Tl₂VF₆ (Fm-3m), +0.8% uniaxial deformation along [111]; DFT-r2SCAN; cell volume per atom: 17.2 Å³/atom
TiTaCu₂ (P-6m2); EAM (force field); cell volume per atom: 14.7 Å³/atom
Pt2Mo-type MoNi₂; DFT (LDA); cell volume per atom: 11.5 Å³/atom
SrZn₂O₃ (Cmmm); DFT-HSE06; cell volume per atom: 14.0 Å³/atom
Ta₂NbRu (P4/mmm); DFT-PBEsol; cell volume per atom: 16.3 Å³/atom
GaAl3N4 (R-3m); PET-OMat-S (machine-learned potential); cell volume per atom: 8.7 Å³/atom
Ga3AsSb2 (P3m1), at 8 GPa; DFT-PBEsol; cell volume per atom: 23.8 Å³/atom
Mg₆Ga₃Si₂Ge (C2); DFT-r2SCAN; cell volume per atom: 19.3 Å³/atom